Simulation summary

Cu₂CdSiTe₂S₂ in C2
functional: an optimally tuned hybrid with spin-orbit coupling
calculated band gap: 1.72 eV

Ba2CrWO6 in I4/mmm
functional: r2SCAN+U
largest atomic moment: 2.39 μB
magnetisation: 0.00 T
lead of parallel spins over the best other order: -82 meV per magnetic atom

palmierite-type barium orthovanadate
functional: r²SCAN
depth of the self-trapped electron's level: 1.74 eV
electron self-trapping energy: 0.72 eV

LiInSnSe₄ in I4̄
functional: HSE
calculated least direct gap: 2.30 eV
calculated band gap with spin-orbit coupling: 2.19 eV